DFT results

F at the Mo(110)/TiN(111) coincidence interface with Ti-terminated TiN, most energetically favourable site, 1 impurity atom per 0.98 nm², cell matching 14:13, misorientation 0.8°, strain on TiN 0.2%/-2.7%; DFT-r2SCAN (remark: an idealized interface, with no sites tried inside the TiN); shortest F-Ti distance from the solute 2.02 Å; shortest F-Mo distance from the solute 2.19 Å; shortest F-N distance from the solute 2.64 Å; Bader charge of the F solute -0.85 e; Hirshfeld magnetic moment of the F solute 0.00 μB; Voronoi volume of the F solute 10.3 Å³